Compound & Symmetry & Functional & Largest ωLO among the polar modes [cm⁻¹] \\
\hline
huntite-type YGa3(BO3)4 & R32 & DFT (r2SCAN) & 1442 \\